Simulation summary

We ran LDA on Ta2FeCoPt4 (Cmmm) and found that its magnetic moment is 0.39 μB per atom.
When ZrTiTe4 (P2/m) is calculated with LDA, the volume is 27.0 Å³ per atom.